When the (110) surface of Ti3W2Zn [P4/mmm] (6.7 Å thick) is calculated with r²SCAN, the work function is 4.65 eV. We ran r²SCAN on the (10-10) surface of Hf2GaN [P63/mmc] (13.8 Å film) and found that its mean distance to the nearest neighbour is 2.363 Å, its distance between the film's outermost nuclei is 12.58 Å and its shortest distance between two atoms is 2.177 Å. When the (010) surface of Hf6In5Sb [Cmmm] (19.8 Å film) is calculated with r2SCAN+SOC, the density of states within about 0.2 eV of the Fermi level is 0.589 states/eV per atom. When a neutral Ta vacancy defect (VTa) (next to 3 C and 3 N) in TaNbCN [P3m1] (48 atoms per supercell) is calculated with r²SCAN, the mean outward shift of the defect site's first shell of neighbours is 0.064 Å and the largest shift of a host atom is 0.087 Å. We ran GGA-PBEsol on a (110) slab of MoRu2Al (thickness ~8 Å, Pt replacing the outermost Ru atoms) and found that its work function is 4.78 eV. When a substitutional Rh impurity at the Cd site (RhCd) in dicadmium stannate (Cd2SnO4) [Pbam] (1 out of 8) is calculated with GGA-PBEsol (remark: doubtful: the moment doesn't fit the electron count, so bands are partly filled on this k-mesh), the net spin moment of the cell is 2.686 μB and the largest spin moment on one atom is 1.796 μB. We ran HSE on a substitutional S impurity at the Cl site (SCl) in a sheet of RuTlOCl4 (1 out of 16) and found that its density of states within about 0.4 eV of the Fermi level is 0.231 states/eV per atom. When a neutral W vacancy in Nb2WSi6 [C222] (36-atom cell, from the pure elements) is calculated with PET-MAD-S 1.6 (machine-learned potential), the formation energy is 2.96 eV. We ran HSE on a (100) slab of Ta5Ga3 (~10 Å thick) and found that its density of states within about 0.2 eV of the Fermi level is 0.517 states/eV per atom. When a substitutional Mn impurity at the Co site (MnCo) in Ta2CrCo3 [R-3m] (1 out of 12) is calculated with GGA-PBEsol, the density of states within about 0.4 eV of the Fermi level is 1.210 states/eV per atom. We ran GGA-PBEsol on a (001) slab of MgPd2As (film thickness ~8 Å, plane indexed on the ordered lattice, In replacing the outermost Mg atoms) and found that its mean distance to the nearest neighbour is 2.535 Å, its height between the outermost atoms is 7.364 Å and its distance from a replaced site to the nearest atom of the rest of the film is 2.758 Å. We ran r²SCAN on Ni substituting for Fe in Nb2FePd [P4/mmm] (25% Ni) and found that its density of states within about 0.4 eV of the Fermi level is 0.892 states/eV per atom.